DFT results

PBE+D4 predicts that AlInPAs (I212121) has a hole mass (harmonic mean over directions) of 0.304 m_e.

LDA gives a sheet of trigonal titanium sulfide (TiS₂) (P3̄m1) (5 ML) a density of states within about 0.2 eV of the Fermi level of 0.209 states/eV per atom.

PBE+D3(BJ) predicts that neutral antisite tin on the copper sublattice (SnCu) in tetragonal tin copper oxide (SnCuO₂) (P4mm) (supercell of 32 atoms) has a mean outward shift of the defect site's first shell of neighbours of 0.003 Å and a largest shift of a host atom of 0.262 Å.

PBE gives a neutral S vacancy (site 5 of 8) in a sheet of BiIr2NbS8 (36-atom cell, from the pure elements) (remark: doubtful: it includes the strain energy of another functional's geometry) a formation energy of 0.74 eV.